Calculated properties

At the r2SCAN level, a sheet of PbBr2 (P63mc) (4 layers) (remark: doubtful) shows an ionization energy of 7.12 eV.
According to LDA, a (110)-oriented surface of FeMn (Pm-3m, #221) (7.8 Å film) (remark: doubtful) has a magnetic moment of 0.40 μB per atom.